Compound  Symmetry  System  Method  Remark  Result  experiment
CuPt-ordered In0.5Ga0.5Sb  R3m  -  GGA-PBE  -  lattice constant a 4.556 Å; lattice constant c 22.25 Å; density 5.333 g/cm³; mean distance to the nearest neighbour 2.741 Å; mean distance from Sb to its 4 nearest neighbours 2.788 Å  -
SnTiS4  P-3m1  As substitutional on S (next to 3 Ti), 6.25% As  r²SCAN+D3(BJ)  -  lattice constant a 3.554 Å; lattice constant c 11.52 Å; mean distance from the doped site to its 3 nearest neighbours 2.582 Å; change in volume per atom -0.430 %  -
ordered Ga0.5Al0.5BN2  R3m  Ge substitutional on Ga, 1 in 4  GGA-PBEsol  -  lattice constant a 2.852 Å; lattice constant c 28.33 Å; mean distance from the doped site to its 4 nearest neighbours 1.828 Å; change in volume per atom -0.533 %  -
V3MoO6  R3  -  r²SCAN  doubtful  lattice constant a 4.974 Å; lattice constant c 14.38 Å; density 5.576 g/cm³; mean distance to the nearest neighbour 1.973 Å; mean distance from V to its 6 nearest neighbours 2.016 Å  -
Ba2LaTaO6  R-3  N substitutional on O, 16.7% N  GGA-PBE  -  lattice constant a 6.198 Å; lattice constant c 15.08 Å; mean distance from the doped site to its nearest neighbour 2.065 Å; change in volume per atom 1.815 %  -
SnGe2SeTe2  P3m1  -  rev-vdW-DF2  -  lattice constant a 4.216 Å; lattice constant c 10.75 Å  -
ordered InGa0.5Al0.5O3  R3  Sn substitutional on Ga, 1 in 4  GGA-PBEsol  -  lattice constant a 5.283 Å; lattice constant c 13.85 Å; mean distance from the doped site to its 6 nearest neighbours 2.118 Å; change in volume per atom 2.493 %  -
ScAl2As3  P-6m2  -  GGA-PBEsol  -  lattice constant a 3.742 Å; lattice constant c 9.265 Å  -
Ag3As  P6_3cm  -  GGA-PBEsol  -  lattice constant a 7.757 Å; lattice constant c 8.161 Å  -
TiSTe  P3m1  -  PBE+D3(BJ)  -  lattice constant a 3.511 Å; lattice constant c 6.101 Å; density 5.290 g/cm³; mean distance to the nearest neighbour 2.521 Å; mean spacing of the layers 6.101 Å  -
Li3Ag3Cl5Br  P3m1  -  GGA-PBEsol  -  lattice constant a 3.714 Å; lattice constant c 18.87 Å  -
TiNbSe2Te2  Pm  I substitutional on Se (next to 1 Nb and 2 Ti), 1 in 8  PBE+D3(BJ)  -  lattice constant a 6.196 Å; lattice constant b 3.574 Å; lattice constant c 6.407 Å; mean distance from the doped site to its 3 nearest neighbours 2.805 Å; change in volume per atom 2.543 %  -
tetradymite-type Bi2Se2Te  -  As substitutional on Se, 12.5% As  PBE+D3(BJ)  -  lattice constant a 4.199 Å; lattice constant c 28.83 Å; mean distance from the doped site to its 3 nearest neighbours 2.865 Å; change in volume per atom -1.437 %  -
ZrTiO4  P21  -  r²SCAN  -  lattice constant a 4.984 Å; lattice constant b 5.069 Å; lattice constant c 5.159 Å; density 5.241 g/cm³; mean distance to the nearest neighbour 1.992 Å; β of the conventional cell 99.11 °  ZrTiO4 (orthorhombic, Pbcn): density 5.15 g/cm³ (theoretical density from unit cell)
NbW2CN2  P-6m2  Bi substituting for W, under -2.4% of biaxial strain in the (0001) plane (on the ordered crystal's own axes), 1 in 8  GGA-PBEsol  -  lattice constant a 2.829 Å; lattice constant c 8.807 Å; mean distance from the doped site to its 6 nearest neighbours 2.349 Å; change in volume per atom 2.200 %  -
Cu2ZnSiSe4  I-4  -  GGA-PBEsol  -  lattice constant a 5.515 Å; lattice constant c 10.90 Å  -